crystal; space group; system; theory; extinction ratio of the wire grid at 365 nm [dB]; transmission of the wire grid at 365 nm [%]
PdNi2CaO6; Cmmm; -; Meep, on r²SCAN+U; 18.5; 66
Pb2AgLi3Te4; P-3m1; -; Meep, on r²SCAN+rVV10 with the gap of HSE06; 60.5; 58
OsRe2Zr6; Cmcm; -; Meep, on r²SCAN; 40.6; 64
Pd4NiO5; P42/m; -; Meep, on r²SCAN+U with the gap of HSE06; 21.5; 69
TaFeAs; F-43m; -; Meep, on r²SCAN with the gap of HSE06; 52.4; 40
chalcopyrite cadmium silicon arsenide; -; -; Meep, on r²SCAN+rVV10 with the gap of HSE06; 35.6; 61
Sc2PbTe3Se; Pnma; gap: G0W0, wavelength: 365, period: 100, width: 30, height: 150; Meep, on r²SCAN with the gap of G0W0 from r²SCAN; 48.8; 60
Ir2CoVTaMgSb3; Cm; gap: HSE06, wavelength: 365, period: 100, width: 27, height: 150; Meep, on r²SCAN with the gap of HSE06; 57.6; 65
MoIr2O6; P42/mnm; -; Meep, on r²SCAN+U; 13.1; 75
Ru3Y2Ge; R-3m; -; Meep, on r²SCAN; 28.4; 66
monoclinic tungsten dioxide; -; -; Meep, on r²SCAN+U with the gap of HSE06; 14.2; 74
TaGeAs; P4/nmm; -; Meep, on r²SCAN; 55.6; 58
stannous tungstate; Pnna; -; Meep, on r²SCAN+U with the gap of HSE06; 10.7; 80
ZrPtSn; F-43m; gap: HSE06, wavelength: 365, period: 100, width: 30, height: 150; Meep, on PBEsol with the gap of HSE06; 46.0; 61
W2TaN; P4/nmm; -; Meep, on r²SCAN; 34.8; 64
Al3Co4Fe; P4/mmm; -; Meep, on r²SCAN; 24.1; 65